DFT results

Within DFT-r2SCAN, one impact of a neutral 35 eV Ar atom on Si(100)-2×1 fully covered by Br-Si-Si-Br dimers (normal incidence (polar angle 0°), impact parameter 0.1 Å to the highest atom (Br), 0.10 Å to Br 2.1 Å above the top and 0.70 Å to Si at the top, slab temperature 0 K) (remark: not checked against measurements; one trajectory, not a mean) is found to have a lasting energy change (of the relaxed slab and whatever left it, at rest, over the untouched slab and the free projectile) of 1.66 eV.